Calculated properties

Within PBEsol, a substitutional Ni atom in alpha-bismuth (1 out of 32) (remark: doubtful: it relaxed to a cell whose proportions differ from the given one's by over 8%) is found to have a density of states within about 0.4 eV of the Fermi level of 0.413 states/eV per atom.